BaSrY2F10 [No. 12] by MS1 (remark: doubtful: it includes the strain energy of another functional's geometry) => ΔE_mix vs. Immm SrYF5 and Immm BaYF5 -7.100 meV atom⁻¹